| Crystal | Symmetry | Case | Theory | Computed band gap [eV] | measured |
|---|---|---|---|---|---|
| orthorhombic InS | Pnnm | at 1 GPa | GGA-PBEsol | 0.6 | InS (orthorhombic, Pnnm) at ambient pressure: band gap = 1.9 eV |
| Co2PtAl2 | I4/mmm | - | LDA | 0.0 | - |